Relaxed structures from a DFT study of interstitial C near the interface of nitrided SiO2 on the polar faces of 4H-SiC

They can include metastable forms and reference structures, such as a clean host or a free molecule. Learned potentials proposed many of the starting structures, and made any amorphous part.

A periodic cell (C167H6N26O124Si244), relaxed in HSE06:
567
Lattice="10.6704 11.089 0 -11.524 11.089 0 -0.4669 -0.38 26.8402" pbc="T T T"
C -3.514 11.795 0.571
C 7.571 11.763 0.595
C -4.735 6.515 0.687
C 0.377 8.078 0.711
C -9.481 13.149 0.728
C 1.62 13.154 0.743
C 2.854 18.374 0.713
C -0.232 19.035 0.691
C -0.955 2.918 0.837
C -1.384 14.032 0.835
C -5.202 17.637 0.807
C 1.238 5.074 0.868
C 3.378 7.318 0.871
N -2.669 8.793 0.902
N 8.384 8.787 0.934
N -5.668 9.573 0.883
N 5.428 9.568 0.949
N -0.517 10.979 0.931
C 0.796 16.15 0.891
N -0.966 22.055 0.938
N -1.814 5.829 0.997
N -8.632 10.251 0.972
N 2.506 10.27 0.995
N -6.503 12.476 0.95
N 4.606 12.478 0.964
N -4.414 14.705 0.999
N 6.693 14.697 0.99
N -7.314 15.388 1.003
N 3.782 15.377 0.996
N -2.27 16.914 1.04
Si -6.057 7.855 1.262
Si -1.007 9.315 1.34
Si -3.968 10.014 1.273
Si 7.109 9.993 1.323
Si -1.773 12.23 1.34
Si 1.568 19.642 1.35
Si -1.473 20.374 1.335
Si 0.788 3.342 1.441
Si -2.302 4.135 1.446
Si 2.991 5.614 1.42
Si -0.13 6.243 1.449
Si -3.029 7.079 1.386
Si 5.001 7.852 1.405
Si 2.164 8.542 1.411
Si -6.94 10.767 1.385
Si 4.18 10.766 1.415
Si -9.933 11.413 1.394
Si 1.195 11.414 1.402
Si 9.314 12.205 1.357
Si -4.83 13.002 1.377
Si 6.275 12.992 1.384
Si -7.747 13.701 1.386
Si 3.354 13.683 1.392
Si 5.435 15.871 1.43
Si -3.48 18.167 1.433
Si 0.351 14.425 1.455
Si -2.741 15.232 1.467
Si -5.673 15.882 1.458
Si 2.528 16.604 1.453
Si -0.582 17.34 1.488
C -6.091 7.775 3.187
C -0.949 9.253 3.231
C -3.95 10.034 3.194
C 7.155 10.035 3.24
C -1.824 12.229 3.236
C 9.274 12.226 3.248
C 1.571 19.591 3.244
C -1.384 20.333 3.241
C 0.765 3.345 3.303
C -2.244 4.101 3.307
C 2.9 5.566 3.317
C -0.09 6.323 3.297
C -3.105 7.062 3.264
C 5.048 7.804 3.312
C 2.027 8.534 3.298
C -6.94 10.739 3.265
C 4.17 10.75 3.3
C -9.931 11.475 3.274
C 1.172 11.48 3.283
C -4.8 12.953 3.263
C 6.307 12.956 3.269
C -7.798 13.687 3.277
C 3.302 13.689 3.283
C 0.333 14.429 3.317
C -2.681 15.183 3.328
C -5.653 15.931 3.325
C 5.447 15.93 3.299
C 2.468 16.656 3.315
C -0.534 17.382 3.338
C -3.53 18.151 3.31
Si 0.317 1.617 3.902
Si 2.474 3.848 3.925
Si -0.526 4.58 3.916
Si -3.525 5.339 3.921
Si 4.597 6.083 3.935
Si 1.63 6.808 3.92
Si -1.394 7.552 3.902
Si -4.388 8.302 3.854
Si 6.728 8.308 3.924
Si -7.376 9.009 3.864
Si 3.745 9.02 3.926
Si 0.75 9.751 3.907
Si -2.244 10.495 3.861
Si 8.856 10.492 3.882
Si -5.233 11.236 3.889
Si 5.874 11.239 3.915
Si -8.221 11.968 3.906
Si 2.883 11.968 3.921
Si -0.11 12.701 3.906
Si -3.104 13.449 3.908
Si 8 13.453 3.908
Si -6.085 14.192 3.912
Si 5.018 14.189 3.908
Si 2.041 14.924 3.932
Si -0.965 15.657 3.941
Si -3.957 16.428 3.946
Si 4.171 17.159 3.907
Si 1.175 17.881 3.922
Si -1.823 18.631 3.927
Si 0.307 20.834 3.894
C 0.313 1.618 5.79
C 2.459 3.84 5.81
C -0.533 4.586 5.796
C -3.528 5.334 5.8
C 4.593 6.07 5.821
C 1.6 6.801 5.811
C -1.399 7.545 5.787
C -4.392 8.288 5.764
C 6.723 8.293 5.821
C -7.376 9.008 5.773
C 3.729 9.019 5.821
C 0.736 9.749 5.798
C -2.252 10.486 5.762
C 8.853 10.489 5.781
C -5.238 11.233 5.787
C 5.867 11.237 5.811
C -8.222 11.968 5.797
C 2.877 11.972 5.81
C -0.117 12.704 5.793
C -3.102 13.446 5.797
C 8.001 13.452 5.796
C -6.081 14.19 5.8
C 5.019 14.193 5.796
C 2.031 14.93 5.811
C -0.965 15.665 5.817
C -3.956 16.422 5.824
C 4.165 17.159 5.793
C 1.171 17.886 5.809
C -1.823 18.633 5.812
C 0.312 20.832 5.787
Si 0.75 3.346 6.41
Si -2.249 4.097 6.402
Si 2.888 5.57 6.423
Si -0.114 6.317 6.409
Si -3.108 7.058 6.412
Si -6.092 7.79 6.413
Si 5.013 7.792 6.44
Si 2.021 8.524 6.436
Si -0.97 9.266 6.415
Si -3.96 10.004 6.404
Si 7.147 10.008 6.434
Si -6.946 10.734 6.413
Si 4.157 10.741 6.436
Si -9.931 11.467 6.404
Si 1.166 11.469 6.412
Si -1.825 12.205 6.4
Si 9.277 12.208 6.404
Si -4.809 12.955 6.421
Si 6.295 12.96 6.426
Si -7.786 13.696 6.417
Si 3.314 13.698 6.42
Si 0.319 14.431 6.417
Si -2.682 15.18 6.417
Si -5.662 15.92 6.434
Si 5.437 15.922 6.42
Si 2.461 16.659 6.417
Si -0.544 17.4 6.42
Si -3.529 18.145 6.443
Si 1.592 19.608 6.426
Si -1.394 20.353 6.426
C -1.399 1.113 8.281
C 0.742 3.346 8.291
C -2.261 4.099 8.274
C -5.241 4.83 8.307
C 2.886 5.569 8.301
C -0.127 6.318 8.284
C -3.11 7.053 8.304
C -6.098 7.785 8.304
C 5.003 7.784 8.329
C -9.085 8.518 8.323
C 2.013 8.519 8.331
C -0.973 9.267 8.306
C -3.965 10 8.297
C 7.137 10.004 8.323
C -6.952 10.732 8.31
C 4.15 10.738 8.328
C -9.933 11.461 8.283
C 1.166 11.462 8.287
C -1.828 12.198 8.277
C -4.812 12.956 8.31
C 6.289 12.962 8.314
C -7.783 13.698 8.294
C 3.316 13.701 8.296
C 0.316 14.432 8.296
C -2.69 15.183 8.287
C -5.667 15.915 8.321
C 2.459 16.659 8.294
C -0.553 17.404 8.294
C -3.531 18.137 8.332
C -1.396 20.356 8.317
Si -0.998 2.847 8.864
Si -3.957 3.602 8.932
Si 1.171 5.104 8.885
Si -1.823 5.813 8.924
Si -4.819 6.555 8.935
Si 0.299 8.029 8.948
Si -2.679 8.779 8.932
Si -5.672 9.501 8.941
Si -11.634 10.991 8.939
Si -0.536 10.991 8.933
Si -3.532 11.723 8.932
Si 7.569 11.728 8.942
Si -6.521 12.46 8.938
Si 4.58 12.465 8.945
Si -9.483 13.175 8.885
Si 1.616 13.175 8.888
Si -1.426 13.931 8.867
Si -4.386 14.686 8.94
Si -7.373 15.422 8.95
Si 3.725 15.424 8.945
Si 0.743 16.191 8.888
Si -2.248 16.897 8.942
Si -7.803 7.287 8.952
Si 3.296 7.286 8.96
Si 5.429 9.502 8.958
Si -8.662 10.241 8.954
Si 2.438 10.244 8.958
Si -5.244 17.64 8.954
Si -0.128 19.116 8.956
Si -3.103 19.867 8.951
C -1.011 2.842 10.711
C 1.168 5.114 10.744
C -9.476 13.161 10.745
C 1.622 13.163 10.746
C -1.438 13.927 10.715
C 0.738 16.201 10.745
C -3.955 3.605 10.825
C -1.824 5.807 10.823
C -4.821 6.552 10.829
C -2.681 8.786 10.822
C -5.682 9.488 10.84
C -11.631 10.998 10.843
C -0.533 11 10.835
C -3.533 11.726 10.828
C 7.566 11.73 10.836
C -6.529 12.458 10.833
C 4.571 12.463 10.836
C -4.383 14.689 10.834
C -2.249 16.891 10.842
C -5.246 17.637 10.848
C -3.105 19.873 10.842
C -7.817 7.277 10.857
C 3.283 7.276 10.864
C 0.281 8.025 10.852
C 5.418 9.489 10.855
C -8.674 10.233 10.864
C 2.427 10.238 10.865
C -7.374 15.421 10.855
C 3.721 15.424 10.85
C -0.146 19.111 10.863
Si 0.734 3.341 11.136
Si 0.306 14.429 11.138
Si -1.386 1.152 11.438
Si -2.229 4.071 11.431
Si -3.106 7.055 11.418
Si -3.977 10.003 11.444
Si -1.814 12.237 11.434
Si -4.822 12.965 11.438
Si 6.277 12.97 11.438
Si -2.657 15.154 11.442
Si -3.531 18.14 11.438
Si -5.232 4.829 11.466
Si 2.847 5.545 11.481
Si -0.12 6.282 11.473
Si -6.112 7.757 11.484
Si 4.988 7.755 11.496
Si -9.112 8.499 11.486
Si 1.987 8.505 11.476
Si -0.977 9.289 11.461
Si 7.123 10.006 11.457
Si -6.958 10.728 11.456
Si 4.143 10.734 11.46
Si -9.934 11.489 11.501
Si 1.165 11.491 11.498
Si -7.818 13.694 11.457
Si 3.278 13.696 11.455
Si -5.658 15.913 11.48
Si 2.413 16.636 11.477
Si -0.546 17.369 11.49
Si -1.404 20.376 11.479
C 0.732 3.334 12.86
C 0.3 14.421 12.861
C -1.371 1.179 13.337
C -2.197 4.057 13.35
C -3.101 7.065 13.278
C -3.991 10.011 13.328
C 7.109 10.015 13.342
C -6.966 10.711 13.346
C 4.137 10.719 13.349
C -1.8 12.263 13.335
C -4.842 12.974 13.307
C 6.257 12.98 13.306
C -3.529 18.15 13.301
C -5.2 4.836 13.379
C 2.822 5.506 13.412
C -0.131 6.258 13.419
C -6.135 7.723 13.405
C 4.966 7.723 13.418
C -9.135 8.486 13.373
C 1.965 8.497 13.357
C -0.987 9.322 13.365
C -7.839 13.705 13.365
C 3.255 13.706 13.36
C -2.625 15.138 13.363
C -5.622 15.92 13.394
C 2.381 16.596 13.404
C -0.561 17.343 13.442
C -1.415 20.406 13.389
C -9.937 11.51 13.489
C 1.163 11.513 13.484
Si 0.357 1.848 13.887
Si -2.693 2.366 13.924
Si 2.208 3.743 13.873
Si -0.376 4.391 13.883
Si -3.443 5.34 13.898
Si -1.419 7.593 13.923
Si -7.42 8.982 13.928
Si 3.681 8.989 13.919
Si -2.299 10.556 13.934
Si 8.801 10.562 13.947
Si -5.274 11.249 13.93
Si 5.828 11.256 13.94
Si -0.071 12.934 13.885
Si -3.122 13.444 13.931
Si 1.779 14.83 13.87
Si -0.804 15.474 13.893
Si -3.865 16.422 13.92
Si -6.567 5.961 14.024
Si 1.564 6.745 14.043
Si -4.401 8.265 13.952
Si 6.697 8.268 13.968
Si -8.195 11.98 13.993
Si 2.904 11.983 13.998
Si -6.106 14.215 13.986
Si 4.987 14.218 13.971
Si -1.852 18.674 13.953
Si 4.544 5.959 14.052
Si -10.383 9.746 14.068
Si 0.712 9.753 14.052
Si 1.131 17.822 14.082
C 0.734 3.313 15.172
C 0.309 14.393 15.174
H -4.384 8.259 15.432
H 6.712 8.265 15.448
O -3.168 5.479 15.509
O 3.475 8.952 15.54
O -3.582 16.547 15.534
O -2.716 2.199 15.565
N -1.594 7.804 15.63
O -7.621 8.93 15.553
O -2.555 10.729 15.571
O 8.546 10.752 15.581
O -7.894 12.055 15.616
O 3.207 12.056 15.623
O -3.146 13.262 15.572
O 4.522 5.652 15.69
N -5.235 11.488 15.671
N 5.871 11.507 15.682
N -6.155 14.181 15.748
N 4.922 14.188 15.728
O 4.029 16.736 15.651
N -2.029 18.866 15.666
N 1.619 6.815 15.81
N 0.724 9.444 15.802
N 0.303 20.514 15.815
N 1.19 17.882 15.868
Si -3.619 11.823 16.186
Si 7.489 11.853 16.193
H 0.72 3.286 16.261
Si -8.976 8.433 16.293
Si 2.115 8.45 16.263
Si -6.476 12.541 16.275
Si 4.624 12.555 16.278
H 0.297 14.364 16.261
Si -2.141 6.363 16.383
Si -2.546 17.41 16.424
O -0.784 5.464 16.64
Si -0.629 8.785 16.676
Si -6.524 15.568 16.729
Si 4.525 15.573 16.683
O -1.177 16.532 16.684
Si -1.054 19.861 16.689
Si 0.583 6.259 17.082
Si 0.161 17.344 17.181
O -5.026 5.222 17.575
O -2.932 6.873 17.669
O 0.017 7.67 17.683
O -5.418 16.269 17.695
O -0.413 18.772 17.722
O -8.528 8.436 17.826
O 2.565 8.437 17.793
O -1.338 9.676 17.828
O -3.658 11.894 17.769
O 7.472 11.959 17.776
O -7.592 14.987 17.848
O 3.49 15.009 17.839
O -3.3 17.843 17.755
O -1.768 20.771 17.819
O -6.631 12.566 17.89
O 4.497 12.611 17.897
Si -4.219 6.291 18.442
O 1.169 5.605 18.46
Si -4.657 17.43 18.512
O 0.657 16.734 18.627
O 5.968 7.679 18.681
Si -7.534 13.63 18.742
O 0.278 0.625 18.813
O -0.133 11.721 18.782
Si 3.582 13.664 18.751
O -5.107 7.568 18.869
O -9.022 13.045 18.949
O 2.108 13.04 18.932
Si -1.087 10.473 19.203
Si -1.522 21.542 19.21
Si 2.453 8.818 19.339
O 6.014 10.338 19.333
Si -3.921 11.428 19.282
Si 7.19 11.463 19.277
Si -8.646 8.83 19.372
O -5.04 10.252 19.391
O -9.026 10.401 19.427
O 2.053 10.384 19.411
Si 1.296 11.811 19.541
O -3.546 5.434 19.615
Si -9.817 11.808 19.572
Si 5.526 8.828 19.732
Si -5.567 8.772 19.847
O 8.564 10.814 19.775
O -2.51 10.867 19.787
Si 0.725 6.275 19.891
O -4.125 16.875 19.923
O 1.428 7.751 20.034
O -7.167 8.725 20.007
O 3.935 8.74 19.964
Si 0.194 17.456 20.047
O -0.904 6.102 20.073
O -4.159 12.778 20.136
O 0.972 18.904 20.09
O 7.013 12.801 20.166
O -6.911 13.786 20.215
O 4.188 13.86 20.232
O -1.446 17.298 20.201
Si -2.284 5.417 20.608
O -0.384 9.835 20.558
O -0.817 20.893 20.557
Si -2.795 16.578 20.792
O -2.657 14.946 20.873
O -2.119 3.844 21.004
O 6.202 8.44 21.141
O 0.961 12.001 21.127
O 1.323 5.434 21.154
O -10.157 11.965 21.163
O -4.955 8.419 21.296
Si -3.66 13.756 21.338
Si -3.176 2.666 21.392
O 0.714 16.739 21.408
Si -6.428 13.618 21.74
O -2.842 6.304 21.83
Si -10.909 10.672 21.824
Si 0.19 10.733 21.803
Si 4.683 13.698 21.762
O -5.032 14.425 21.908
O 6.117 14.448 21.913
O -3.395 10.283 22.212
O 7.561 10.425 22.16
O -6.084 12.095 22.205
O 4.986 12.163 22.207
O -3.136 17.122 22.267
Si 6.587 9.195 22.496
O -2.953 12.867 22.493
O -2.474 1.798 22.567
Si -4.44 9.141 22.631
Si 1.238 5.674 22.735
O -7.612 14.112 22.706
O -0.598 0.003 22.78
O -9.83 9.932 22.779
O 1.254 9.991 22.766
O -0.99 11.199 22.778
O 3.549 14.239 22.764
Si -2.555 11.392 23.02
Si 8.521 11.371 23.035
Si 0.787 16.837 23.013
O 1.849 7.114 23.149
Si -3.65 6.448 23.193
O 5.278 9.773 23.245
O -0.306 5.641 23.255
O -5.099 5.776 23.414
O 7.355 8.18 23.446
O -5.666 9.807 23.427
O -3.736 8.019 23.548
O 1.329 15.415 23.527
Si -3.937 17.685 23.538
O 1.854 17.951 23.488
O 2.033 4.569 23.568
Si -6.214 11.305 23.614
Si 4.842 11.292 23.562
O -5.388 16.986 23.72
O -0.606 17.2 23.744
O -7.776 11.238 23.928
O 3.289 11.302 23.921
Si 3.214 3.583 24.034
Si 2.701 14.75 24.032
Si 1.989 10.408 24.146
Si -9.074 10.325 24.162
O -2.776 5.664 24.279
Si -1.238 5.556 24.549
Si 2.414 7.492 24.614
O 8.171 11.021 24.593
O -2.917 11.101 24.587
Si -5.925 5.884 24.802
O 3.858 6.865 24.758
O -6.608 7.35 24.793
Si -8.207 7.488 24.834
O 5.701 11.867 24.822
O -5.384 12.001 24.835
O 3.65 15.793 24.822
O -3 17.533 24.829
Si 5.059 5.792 24.92
O -8.636 9.009 24.944
O 2.435 9.05 24.874
O -7.174 15.434 24.885
O -9.027 13.587 24.975
O 1.042 11.239 25.138
O 2.204 13.611 25.062
Si -1.478 17.137 25.114
O -0.13 1.929 25.247
O -10.008 11.152 25.164
O -0.48 13.268 25.247
O -2.863 2.27 25.397
O -1.019 4.245 25.404
O -3.237 13.458 25.375
O -1.034 6.91 25.544
Si -3.913 11.967 25.547
O -1.55 15.563 25.509
O 1.132 6.957 25.592
Si 7.155 11.856 25.559
Si 1.388 1.574 25.703
Si 0.989 12.754 25.713
Si -1.384 2.734 25.86
Si -1.786 14.008 25.864
O -4.991 5.862 26.126
O -0.804 18.246 26.131
C 0.031 7.251 26.184
O -5.591 17.183 26.225
O 2.014 17.775 26.173
H 0.8 4.665 26.618
H 0.366 15.78 26.642
